{"formula": "Mg₅S₉SbZn₃", "sg": "P1", "case": "close pair", "xc": "DFT-HSE06", "calculated largest gap near E_F [eV]": 1.733, "calculated energy separation between the highest filled and lowest empty states [eV]": 1.733, "pair association energy (negative favors association) [eV]": -1.293}
{"formula": "K3AgH4", "sg": "Imm2", "xc": "PET-MAD-S 1.6 (machine-learned potential)", "average volume per atom [Å³ per atom]": 19}
{"formula": "MgS₂Zn", "sg": "I4̄2d", "case": "neutral V(S) center, 32-atom cell, from the pure elements", "xc": "DFT-HSE06", "remark": "doubtful: it includes the strain energy of another functional's geometry", "ΔE_f [eV]": 4.1}
{"formula": "NiTa", "sg": "P6₃/mmc", "case": "Pd(Ni) center, 1 in 18", "xc": "DFT-HSE06", "near-Fermi-level density of states (DOS, window half-width ≈ 0.4 eV) [states/eV per atom]": 0.733}
{"formula": "YSc4Pd5", "sg": "P4/mmm", "case": "(110) surface, 4.7 Å film", "xc": "HISS", "calculated energy band gap [eV]": 0.0}
{"formula": "Pd2BiTe3", "sg": "P-3m1", "case": "I substituting for Te, 1 in 18", "xc": "DFT-PBEsol", "near-Fermi-level density of states (DOS, window half-width ≈ 0.4 eV) [states/eV per atom]": 0.490}
{"formula": "BaCuCrTe3", "sg": "P21/m", "case": "(010) surface, 6.3 Å film", "xc": "r2SCAN+rVV10", "work function φ [eV]": 3.9}
{"formula": "Ag₃Au₄ (010) surface", "sg": "Immm", "case": "10.2 Å film", "xc": "PET-OMAD-S (machine-learned potential)", "specific surface energy [J m-2]": 1.2}
{"formula": "Cu₆ScSi₂", "sg": "P4/mmm", "case": "neutral V(Si) center, 36-atom cell", "xc": "DFT-r2SCAN", "average outward relaxation of the first-neighbor shell around the defect [angstrom]": -0.136, "maximum atomic displacement in the host lattice [angstrom]": 0.305}
{"formula": "GeMgSb₂", "sg": "P3m1", "xc": "PET-OMAD-S (machine-learned potential)", "average volume per atom [Å³ per atom]": 32}
{"formula": "Si₄Sr₅", "case": "(010)-oriented slab, about 7 Å thick, with La for the outermost Sr", "xc": "DFT-r2SCAN", "calculated energy band gap [eV]": 0.0}
{"formula": "H₆Li₂Pt (111) surface", "sg": "Fm3̄m", "case": "15.3 Å film", "xc": "HISS", "EA [eV]": 2.6}
{"formula": "Al₁₂Co (001) surface", "sg": "Im3̄", "case": "7.4 Å film", "xc": "DFT-r2SCAN", "specific surface energy [J m-2]": 1.1}
{"formula": "BPd₂ (110) surface", "sg": "Pnnm", "case": "6.9 Å film", "xc": "r2SCAN+SOC", "remark": "doubtful: it includes the strain energy of another functional's geometry", "specific surface energy [J m-2]": 1.5}
{"formula": "Au₂GaY₃", "sg": "P4/mmm", "xc": "DFT (LDA)", "near-Fermi-level density of states (DOS, window half-width ≈ 0.4 eV) [states/eV per atom]": 0.691}
{"formula": "cubic CaGeO₃ perovskite", "sg": "Pm3̄m", "measured": "CaGeO3 (perovskite, Pnma): longitudinal speed of sound 8.15 km/s (isotropic aggregate value), transverse speed of sound 4.59 km/s (isotropic aggregate)", "xc": "HISS", "polycrystalline longitudinal elastic wave velocity v_l [km/s]": 8.924, "aggregate shear-wave velocity V_S [km/s]": 5.247, "θ_D from elastic constants [K]": 798.0}